Sc$_{2}$GeTe (R$\bar{3}$m) by r²SCAN -> 11 component of the elastic stiffness tensor in Voigt notation 130 GPa, 12 component of the elastic stiffness tensor in Voigt notation 39.3 GPa, 13 component of the elastic stiffness tensor in Voigt notation 47.0 GPa, 33 component of the elastic stiffness tensor in Voigt notation 120 GPa, 44 component of the elastic stiffness tensor in Voigt notation 54.8 GPa, 14 component of the elastic stiffness tensor in Voigt notation 14.5 GPa